Simulation summary

MACE-MPA-0 (machine-learned potential) run on ZnRb4PAs (R3m) (remark: without LO-TO splitting) finished: highest-frequency Γ mode without LO–TO splitting = 380 1/cm